Calculated properties

According to r2SCAN+rVV10, a (0 0 1)-oriented Rb$_{3}$Cu$_{2}$Cl$_{7}$ surface (Ccce) (terminated by 2 Cl, with Rb$_{3}$Cu$_{2}$Cl$_{3}$ beneath, from the bulk band edges) has an EA of 5.9 eV.
According to HSE06, a (1 0 1)-oriented CaGe(PO$_{4}$)$_{2}$ surface (C2/m) (terminated by 2 O, with 2 O and P beneath, from the bulk band edges) has an EA of 2.5 eV.
According to HSE06, a (1 0 $\bar{1}$)-oriented barium diselenide surface (C2/c) (Se-terminated, with Ba beneath, from the bulk band edges) has an EA of 3.7 eV.
According to HSE06, a (0 0 1)-oriented CsAl(NH$_{2}$)$_{4}$ surface (P4/n) (terminated by 4 H, with Cs beneath, from the bulk band edges) has an EA of 0.0 eV.
According to HSE06, a (1 0 0)-oriented TlSnPS$_{4}$ surface (Pna2$_{1}$) (terminated by 2 S, with P beneath, from the bulk band edges) has an EA of 3.6 eV.
According to r2SCAN+rVV10, a (1 1 1)-oriented C$_{7}$H$_{9}$BrCuN surface (C2/c) (terminated by H (out of CH$_{2}$), with half a plane of H, HBr (out of H$_{2}$Br), half a plane of C$_{2}$H$_{2}$, H (out of H$_{2}$Br), half a plane of H, CH, 2 H, CH (out of CH$_{2}$), C, 2 C, CuC, 3 H, C, N and CuCH$_{2}$Br beneath, from the bulk band edges) has an EA of 2.6 eV.
At the r2SCAN+rVV10 level, a (0 1 1)-oriented C$_{28}$H$_{28}$Br$_{2}$Cd$_{2}$N$_{4}$O$_{10}$ surface (P$\bar{1}$) (H-terminated, with H and H beneath, from the bulk band edges) shows an EA of 2.7 eV.
At the HSE06 level, a (10$\bar{1}$1)-oriented V$_{2}$Fe$_{3}$Ge$_{2}$ surface (R3m) (V-terminated, with Fe, Ge, Fe, V and Fe beneath, from the bulk band edges) shows an EA of 2.9 eV.
At the HSE06 level, a (01$\bar{1}$8)-oriented CdInSbTe surface (R3m) (CdInSbTe-terminated, with CdInSbTe beneath, from the bulk band edges) shows an EA of 4.3 eV.
According to r2SCAN, the (01-12) surface of ilmenite CdSnO3 (R-3) (ending in O over O and Cd, from the bulk band edges) has an EA of 5.0 eV.
At the r2SCAN+rVV10 level, a (1 0 1)-oriented C$_{10}$H$_{4}$O$_{4}$Pb surface (P$\bar{1}$) (PbO-terminated, with PbH$_{8}$C$_{19}$O$_{5}$ beneath, from the bulk band edges) shows an EA of 3.2 eV.
At the HSE06 level, a (01$\bar{1}$11)-oriented lithium niobite surface (R3m) (O-terminated, with Li beneath, from the bulk band edges) shows an EA of 1.2 eV.
According to r2SCAN, the (110) surface of GdY15O24 (C2) (ending in YO2 over O, from the bulk band edges) has an EA of 0.7 eV.
At the HSE06 level, a (1 1 $\bar{1}$)-oriented CoPO$_{3}$F·3H$_{2}$O surface (P$\bar{1}$) (terminated by 2 H, with half a plane of O, half a plane of O and PO$_{2}$FH$_{2}$ beneath, from the bulk band edges) shows an EA of 1.9 eV.
At the HSE06 level, a (2 1 0)-oriented cubic antiperovskite Na$_{3}$OCl surface (NaCl-terminated, with Na$_{2}$O beneath, from the bulk band edges) shows an EA of 1.6 eV.
At the HSE06 level, a (0001)-oriented SrGeTeO$_{6}$ surface (P312) (terminated by half a plane of Sr, with 3 O beneath, from the bulk band edges) shows an EA of 0.5 eV.
According to r2SCAN+rVV10, the (010) surface of Sr2MgBiSb (Cmc21) (ending in Sr over Sb, from the bulk band edges) has an EA of 2.1 eV.
At the r2SCAN level, the (010) surface of CaZn2(PO4)2 (P-1) (ending in O over Zn, from the bulk band edges) shows an EA of 2.9 eV.
According to r2SCAN, a (0001)-oriented ZnIrF$_{6}$ surface (R$\bar{3}$) (Zn-terminated, with 3 F beneath, from the bulk band edges) has an EA of 7.3 eV.
According to r2SCAN+U, the (01-1) surface of Ba3Mo2O2(PO4)4 (P-1) (ending in O (out of BaO2P) over O, BaOP (out of BaO2P) and 2 O, from the bulk band edges) has an EA of 4.2 eV.
At the HSE06 level, a (11$\bar{2}$0)-oriented La$_{3}$CoGaS$_{7}$ surface (P6$_{3}$) (terminated by half a plane of S, with half a plane of Co$_{2}$Ga$_{2}$S$_{2}$, half a plane of S, La, 2 S, S, LaS, La, La, LaS, S, 2 S, La and 2 S beneath, from the bulk band edges) shows an EA of 3.5 eV.
According to r2SCAN+rVV10, the (001) surface of C4H6DyFO6 (C2/m) (ending in 2 H over O and 2 O, from the bulk band edges) (remark: 4f levels left out) has an EA of 1.7 eV.
According to r2SCAN, the (001) surface of Ba2LaRuO6 (C2/m) (ending in half a plane of La over O, from the bulk band edges) has an EA of 1.3 eV.
At the r2SCAN+rVV10 level, a (1 0 0)-oriented NaCl-type manganese telluride surface (MnTe-terminated, with MnTe beneath, from the bulk band edges) shows an EA of 3.8 eV.
At the HSE06 level, a (0 1 1)-oriented Ba$_{3}$NbP$_{3}$O surface (Pnma) (BaP-terminated, with BaP and NbO beneath, from the bulk band edges) shows an EA of 2.0 eV.
At the HSE06 level, a (0 0 1)-oriented silver manganese phosphate surface (P$\bar{1}$) (O-terminated, with P beneath, from the bulk band edges) shows an EA of 4.0 eV.
According to HSE06, the (110) surface of Cu2Al2Te3Se (C2) (ending in Cu over Te and Cu, from the bulk band edges) has an EA of 3.4 eV.
According to r2SCAN, a (2 1 0)-oriented cubic barium zirconate surface (ZrO$_{2}$-terminated, with BaO beneath, from the bulk band edges) has an EA of 1.7 eV.
According to HSE06, the (110) surface of Hg2CdSeS2 (Cmc21) (ending in HgCdSeS over HgCdSeS, from the bulk band edges) has an EA of 5.2 eV.
At the r2SCAN+U level, a (1 1 $\bar{1}$)-oriented Ag$_{2}$ZnMnO$_{4}$ surface (P2/m) (O-terminated, with O and Ag$_{2}$ZnMn beneath, from the bulk band edges) shows an EA of 4.6 eV.
According to HSE06, a (0 1 0)-oriented surface of vendidaite (Al$_{2}$(SO$_{4}$)(OH)$_{3}$Cl·6H$_{2}$O) (terminated by 2 H, with 2 O beneath, from the bulk band edges) has an EA of 0.9 eV.
According to r2SCAN+rVV10, a (10$\bar{1}$4)-oriented TlPrTe$_{2}$ surface (R$\bar{3}$m) (Te-terminated, with TlPr beneath, from the bulk band edges) (remark: 4f levels left out) has an EA of 3.4 eV.